Simulation summary

Within B3LYP-D4/C-PCM, the first transition state in the aqueous cleavage of the Si-O bond of Si(OSiH3)2(CH3)-OSiH3 (a cluster model of a low-k organosilicate) by water (helped by F⁻) (3 further explicit waters, etchant at 1 mol/L, associative path; at this point: Si-O forms) is found to have an angle θ between the incipient bond and the bond to the leaving group (LG) of 175 degrees.

the first transition state (TS1) for aqueous Y-O scission in the Y2O3 model cluster YF2(H2O)-OY(OH)2(H2O) by HF in the presence of H3O⁺ (3 further explicit waters, etchant at 1 mol/L, its parts already together, a path on which the metal first binds the new group; at this point: Y-F forms) was studied in B3LYP-D4/C-PCM, where its angle θ between the incipient bond and the bond to the leaving group (LG) equals 68 degrees.